First-principles data

Au₂Sr₂SbAs (P-6m2, hexagonal) was studied in r2SCAN+rVV10, where its colour CIELAB (L*) equals 76, its colour CIELAB (a*) equals -2, its colour CIELAB (b*) equals 3 and its colour CIELAB (C*) equals 4.

Within r2SCAN+U, NiV2O6 (P-1) is found to have an elastic constant (C24) of -2.0 GPa, an elastic constant (C25) of 2.7 GPa, an elastic constant (C26) of -15.8 GPa, an elastic constant (C34) of 4.5 GPa, an elastic constant (C35) of -13.1 GPa and an elastic constant (C36) of -26.2 GPa.